{"compound": "trigonal CsZr3CoP2Se2(0001)", "space_group": "#156", "method": "r2SCAN meta-GGA", "surface energy [J m-2]": 0.34}
{"compound": "orthorhombic AcRhSi3(100)", "space_group": "#63", "method": "r2SCAN meta-GGA", "surface energy [J m-2]": 1.13}
{"compound": "tetragonal CeTh3C4(001)", "space_group": "#123", "method": "r²SCAN+rVV10", "surface energy [J m-2]": 1.05}
{"compound": "γ-Ca2SiO4(121)", "space_group": "#62", "method": "r2SCAN meta-GGA", "surface energy [J m-2]": 1.19}
{"compound": "monoclinic Ti6Ru6OsAl(001)", "space_group": "#12", "method": "r2SCAN meta-GGA", "surface energy [J m-2]": 3.05}
{"compound": "monoclinic CuCd2InSe4(20-1)", "space_group": "#8", "method": "r²SCAN+rVV10", "surface energy [J m-2]": 0.50}
{"compound": "orthorhombic CuBe11Se12(101)", "space_group": "#43", "method": "r2SCAN meta-GGA", "surface energy [J m-2]": 0.13}
{"compound": "cubic Ga8BiAs7(331)", "space_group": "#216", "method": "r2SCAN meta-GGA", "surface energy [J m-2]": 0.78}
{"compound": "orthorhombic Zr6AgAu2(001)", "space_group": "#69", "method": "r2SCAN meta-GGA", "surface energy [J m-2]": 1.48}
{"compound": "Mg4Hf7N12", "space_group": "C2", "system": "(26-1) surface", "method": "r2SCAN meta-GGA", "surface energy [J m-2]": 1.35}
{"compound": "tetragonal AgCuInGaS4(101)", "space_group": "#82", "method": "r²SCAN+rVV10", "surface energy [J m-2]": 0.62}
{"compound": "tetragonal ordered AlSb0.5As0.5(102)", "space_group": "#122", "method": "r²SCAN+rVV10", "surface energy [J m-2]": 0.85}
{"compound": "K2TaNbO6", "space_group": "Amm2", "system": "(110) surface", "method": "r2SCAN meta-GGA", "surface energy [J m-2]": 1.21}
{"compound": "tetragonal FePt2(103)", "space_group": "#139", "method": "r2SCAN meta-GGA", "surface energy [J m-2]": 1.84}
{"compound": "orthorhombic Tb5Ag2Sb(011)", "space_group": "#33", "method": "r²SCAN+rVV10", "surface energy [J m-2]": 1.17}
{"compound": "Ti4WGe3", "space_group": "I4/mcm", "system": "(111) surface", "method": "r2SCAN meta-GGA", "surface energy [J m-2]": 2.10}
{"compound": "TiGeF6", "space_group": "R3", "system": "(01-15) surface", "method": "r2SCAN meta-GGA", "surface energy [J m-2]": 0.16}
{"compound": "monoclinic ordered Ga0.5Al0.5Te(10-1)", "space_group": "#8", "method": "r²SCAN+rVV10", "surface energy [J m-2]": 0.34}
{"compound": "triclinic Bi12AuTa3O28(1-10)", "space_group": "#1", "method": "r2SCAN meta-GGA", "surface energy [J m-2]": 0.59}
{"compound": "tetragonal Ir2ZnGe2(102)", "space_group": "#116", "method": "r2SCAN meta-GGA", "remark": "may be polar", "surface energy [J m-2]": 1.45}
{"compound": "tetragonal V2MnB2(111)", "space_group": "#127", "system": "treated as non-magnetic", "method": "r2SCAN meta-GGA", "surface energy [J m-2]": 3.89}
{"compound": "monoclinic Ba3Nb2O7(O2)", "space_group": "#8", "system": "(010) surface", "method": "r2SCAN meta-GGA", "surface energy [J m-2]": 0.64}
{"compound": "orthorhombic RhPbBi(010)", "space_group": "#69", "method": "r2SCAN meta-GGA", "surface energy [J m-2]": 0.31}
{"compound": "orthorhombic Ba3Pd2(100)", "space_group": "#58", "method": "r2SCAN meta-GGA", "remark": "perhaps lowered by a distortion", "surface energy [J m-2]": 0.53}